Computed values

## MgZnO2, Pmc2₁ phase, with 12.5% of Mg replaced by Zr (2.6 × 10^21 cm^-3), chemically ordered alloy, neutral supercell dopants, host r2SCAN lattice constants, m site symmetry, SOC neglected
LAK on r²SCAN geometries results
remark: not checked against measurements; the host is distorted throughout the cell; another form is close in energy, and other methods may prefer it
calculated mean energy of the second-lowest impurity band in the gap (above the valence band edge): 3.11 eV
calculated bottom of the second-lowest impurity band in the gap (above the valence band edge): 2.42 eV
calculated top of the second-lowest impurity band in the gap (above the valence band edge): 3.33 eV
filling of the second-lowest impurity band in the gap: 100 %
share on Zr of the second-lowest impurity band in the gap: 11 %
share on Zr's neighbors of the second-lowest impurity band in the gap: 17 %

## MgZnO2 in space group Pmc2₁ with 3.12% Sn substitution on the Mg sublattice, 6.6×10²⁰ cm⁻³, ordered alloy, periodically repeated neutral dopants, lattice constants fixed at the undoped r2SCAN values, no SOC
r2SCAN results
remark: not checked against measurements
calculated mean energy of the second-lowest impurity band in the gap (above the valence band edge): 1.55 eV
calculated bottom of the second-lowest impurity band in the gap (above the valence band edge): 1.45 eV
calculated top of the second-lowest impurity band in the gap (above the valence band edge): 1.58 eV
filling of the second-lowest impurity band in the gap: 100 %
share on Sn of the second-lowest impurity band in the gap: 28 %
share on Sn's neighbors of the second-lowest impurity band in the gap: 53 %